DFT results

* 6-fold site of α-AlF₃(011̄2), vacancy left by removing a top Al atom (originally bonded to 6 F) and 3 F, in-plane supercell area: 1.92 nm2: rev-vdW-DF2//r2SCAN+rVV10 (remark: not checked against measurements) change in energy once the other metal atoms can change sites -0.43 eV
* reaction Ru(CH2CHCHCH2)(PhEt)* → Ru(PhEt)* + CH2CHCHCH2* on Ru(0001) precovered with 7.5 NH per nm², 1.59 nm² cell, PhEt: ethylbenzene: harmonic transition-state theory on optB88-vdW//rev-vdW-DF2 (remark: the same calculation in rev-vdW-DF2 missed its lab check on clean surfaces' barriers; an adsorbate's ring lies on the surface, and has nearly left its metal; the layer has a lower arrangement that the search missed; the barrier may be far too high, as the path may not begin at the reactant's lowest pose; a lower path may have been missed; only an estimate, as no saddle converged; may be too fast, as any rise to the separated fragments isn't counted) log10 k_fwd (s⁻¹) at 200 °C -1.4, log10 k_fwd (s⁻¹) at 300 °C 1.7, log10 k_fwd (s⁻¹) at 400 °C 3.9